DFT (r2SCAN) gives the manganese palladium platinum oxide MnPd$_{2}$PtO$_{6}$ in #65 ((001)-plane biaxial strain: +0.75%) a D(E) averaged from about 0.2 eV below to about 0.2 eV above E$_{F}$ of 0.368 states/eV per atom, a near-E$_{F}$ spin polarization of -18.73 %, a largest atomic spin magnetic moment of 4.095 Bohr magnetons, an E$_{strain}$ of 0.735 meV per atom and a mean in-plane stress (negative in compression) of 1.597 GPa. rev-vdW-DF2 gives the magnesium scandium indium nitride MgSc$_{2}$InN in #123 a D(E) averaged from about 0.2 eV below to about 0.2 eV above E$_{F}$ of 0.215 states/eV per atom. DFT (r2SCAN) gives the molybdenum nitride Mo$_{3}$N$_{2}$ in #166 a D(E) averaged from about 0.2 eV below to about 0.2 eV above E$_{F}$ of 0.521 states/eV per atom. LDA (VWN) gives the Ti-Rh compound TiRh$_{2}$ in #65 ((001)-plane biaxial strain: -0.5%) a D(E) averaged from about 0.2 eV below to about 0.2 eV above E$_{F}$ of 0.710 states/eV per atom. MS-B86bl gives the Zr-Ag-Al compound Zr$_{2}$AgAl in #123 a D(E) averaged from about 0.2 eV below to about 0.2 eV above E$_{F}$ of 0.804 states/eV per atom and a mean Fermi velocity ⟨v$_{F}$⟩ of 3.613 10⁵ m/s. DFT (PBEsol) gives the lutetium tantalum germanide LuTaGe$_{4}$ in #38 (remark: doubtful: it relaxed to a cell whose proportions differ from the given one's by over 8%) a D(E) averaged from about 0.2 eV below to about 0.2 eV above E$_{F}$ of 0.282 states/eV per atom, an arithmetic mean of the Voigt and Reuss shear moduli of 70.36 GPa, a VRH-averaged elastic modulus E of 174.2 GPa, a Poisson's ratio from the Hill-averaged bulk and shear moduli of 0.238, a longitudinal acoustic velocity (polycrystalline average) of 4.482 km/s and a polycrystalline transverse sound velocity of 2.629 km/s. r²SCAN+rVV10 predicts that Ni2CuSn in I4/mmm (-2% biaxial strain in the (001) plane) has a D(E) averaged from about 0.2 eV below to about 0.2 eV above E$_{F}$ of 0.452 states/eV per atom, a mean Fermi velocity ⟨v$_{F}$⟩ of 5.914 10⁵ m/s, an E$_{strain}$ of 3.225 meV per atom and a mean in-plane stress (negative in compression) of -2.974 GPa. DFT (r2SCAN) gives AgCuSn in Cc (on the lattice of AgCuAl) a D(E) averaged from about 0.2 eV below to about 0.2 eV above E$_{F}$ of 0.242 states/eV per atom. hybrid DFT (HSE06) gives the Cd-Cu-In compound CdCu$_{6}$In in #187 (remark: doubtful) a D(E) averaged from about 0.2 eV below to about 0.2 eV above E$_{F}$ of 0.281 states/eV per atom. r²SCAN+SOC gives the Ir-Rh-Al compound Ir$_{4}$RhAl$_{5}$ in #83 a D(E) averaged from about 0.2 eV below to about 0.2 eV above E$_{F}$ of 0.249 states/eV per atom. v2-sregTM predicts that the scandium vanadium aluminum nitride Sc$_{2}$VAlN in #123 has a D(E) averaged from about 0.2 eV below to about 0.2 eV above E$_{F}$ of 0.605 states/eV per atom, a near-E$_{F}$ spin polarization of -12.92 % and a largest atomic spin magnetic moment of 1.018 Bohr magnetons. DFT (PBEsol) gives the La-Y-Cd-Zn compound LaYCdZn in #99 a D(E) averaged from about 0.2 eV below to about 0.2 eV above E$_{F}$ of 1.069 states/eV per atom, a mean Fermi velocity ⟨v$_{F}$⟩ of 2.311 10⁵ m/s, an arithmetic mean of the Voigt and Reuss shear moduli of 22.73 GPa, a VRH-averaged elastic modulus E of 60.16 GPa, a C11 of 70.78 GPa and a C12 of 50.21 GPa. hybrid DFT (HSE06) predicts that Ta2NbSb in Ama2 has a D(E) averaged from about 0.2 eV below to about 0.2 eV above E$_{F}$ of 0.269 states/eV per atom. r²SCAN+D3(BJ) predicts that Zr$_{3}$S$_{5}$Te in #156 (at a pressure of 6 GPa) has a D(E) averaged from about 0.2 eV below to about 0.2 eV above E$_{F}$ of 0.200 states/eV per atom. r²SCAN+SOC gives the zirconium selenide ZrSe in #187 (constrained to the ZrTe lattice) a D(E) averaged from about 0.2 eV below to about 0.2 eV above E$_{F}$ of 0.119 states/eV per atom. HSE06+D3(BJ) predicts that silicon phosphide in #186 has a D(E) averaged from about 0.2 eV below to about 0.2 eV above E$_{F}$ of 0.242 states/eV per atom, a mean Fermi velocity ⟨v$_{F}$⟩ of 8.660 10⁵ m/s and an E − E(R$\bar{3}$m) of 199.8 meV per atom. r²SCAN+rVV10 gives fluorite-type cobalt disilicide in #225 a D(E) averaged from about 0.2 eV below to about 0.2 eV above E$_{F}$ of 0.323 states/eV per atom, a mean Fermi velocity ⟨v$_{F}$⟩ of 7.880 10⁵ m/s, a directionally averaged bare plasma frequency of 6.571 eV and a ρ$_{0λ}$ averaged over transport directions of 9.313 10⁻¹⁶ Ω m². When it is measured, the plasma energy is 5.8 eV (optical). vdW-DF2 gives BaRh$_{2}$GeAs in #107 ((001)-plane biaxial strain: +1.5%) a D(E) averaged from about 0.2 eV below to about 0.2 eV above E$_{F}$ of 0.679 states/eV per atom, an E$_{strain}$ of 3.350 meV per atom and a mean in-plane stress (negative in compression) of 1.260 GPa. DFT (r2SCAN) gives BaSm2O3 in P-3m1 (on the lattice of BaLa2O3) a D(E) averaged from about 0.2 eV below to about 0.2 eV above E$_{F}$ of 1.034 states/eV per atom, a near-E$_{F}$ spin polarization of 84.73 % and a largest atomic spin magnetic moment of 5.433 Bohr magnetons. DFT (PBEsol) predicts that Al2B in P63/mmc (remark: doubtful) has a D(E) averaged from about 0.2 eV below to about 0.2 eV above E$_{F}$ of 0.406 states/eV per atom. revTPSS predicts that L12 titanium trialuminide in #221 has a D(E) averaged from about 0.2 eV below to about 0.2 eV above E$_{F}$ of 0.580 states/eV per atom and a mean Fermi velocity ⟨v$_{F}$⟩ of 5.236 10⁵ m/s. DFT (PBEsol) predicts that the Nb-Mo-Rh-Al compound NbMoRh$_{2}$Al$_{4}$ in #115 has a D(E) averaged from about 0.2 eV below to about 0.2 eV above E$_{F}$ of 0.742 states/eV per atom, a C11 of 180.6 GPa, a C12 of 184.1 GPa, a C13 of 136.0 GPa, a C33 of 238.8 GPa and a C44 of 62.25 GPa. DFT (PBEsol) gives the Rh-In-Sn compound Rh$_{2}$In$_{2}$Sn in #164 ((0001)-plane biaxial strain: +1.5%) a D(E) averaged from about 0.2 eV below to about 0.2 eV above E$_{F}$ of 0.461 states/eV per atom, an E$_{strain}$ of 6.403 meV per atom and a mean in-plane stress (negative in compression) of 3.549 GPa. DFT (PBEsol) predicts that ordered Mg$_{0.75}$Cd$_{0.125}$Zn$_{0.125}$ in #139 has a D(E) averaged from about 0.2 eV below to about 0.2 eV above E$_{F}$ of 0.378 states/eV per atom.